Simulation summary

ordered LiI0.25Cl0.75 (#31) | r²SCAN | me*[001] 0.46 mₑ | electron effective mass along the b axis 0.48 mₑ | electron effective mass along a 0.50 mₑ
CaMgIn6 (#123) | r²SCAN | reflectance at a wavelength of 450 nm 82 % | reflectance at a wavelength of 550 nm 84 % | reflectance at a wavelength of 633 nm 86 % | reflectance at a wavelength of 650 nm 86 %
CrSnSbO6 (#102) | HSE | maximum absolute local magnetic moment on Cr (atomic-sphere integration) 2.48 Bohr magnetons
HfMnAs (P21/m) | r²SCAN | average volume of hafnium atoms by Bader partitioning 14.4 Å3 | average volume of manganese atoms by Bader partitioning 13.0 Å3 | average volume of arsenic atoms by Bader partitioning 20.5 Å3
MnRh4AuGa2 (#123) | r²SCAN | bulk elastic modulus 200 GPa
Rb2LiZnF6 (R-3m) | r²SCAN | average partial charge on rubidium by Bader partitioning 0.91 e | average partial charge on lithium by Bader partitioning 0.92 e | average partial charge on zinc by Bader partitioning 1.69 e | average partial charge on fluorine by Bader partitioning -0.74 e
KReF5 (#15) | r²SCAN | potassium 3p occupation number per atom 6.0 | band center ε_3p − E_VBM of occupied K states -12.46 eV | rhenium 5d occupation number per atom 4.3 | band center ε_5d − E_VBM of occupied Re states -3.77 eV | fluorine 2p occupation number per atom 5.6 | band center ε_2p − E_VBM of occupied F states -5.36 eV
Rh3PtGa4 (#139) | r²SCAN | Rh 4d PDOS at EF (states/eV/Rh atom) 0.82 | Pt 5d PDOS at EF (states/eV/Pt atom) 0.36 | Ga 4s PDOS at EF (states/eV/Ga atom) 0.089 | Ga 4p PDOS at EF (states/eV/Ga atom) 0.24